Compound & Space group & Method & Result \\
\hline
Sc4Co2Sn5 & #10 & r²SCAN & calculated E_g (with SOC) 0.00 eV \\
Ba2W2N5 & #12 & r²SCAN & plasma frequency ω_p 1.65 eV; RMS Fermi velocity 3.93 ×10⁵ m/s; λ × ρ_0 71.5 ×10⁻¹⁶ Ω m²; minimum plasma energy ħω_p 0.20 eV; largest principal value of ω_p 2.77 eV; resistivity–mean free path product along the best axis 25.5 ×10⁻¹⁶ Ω m² \\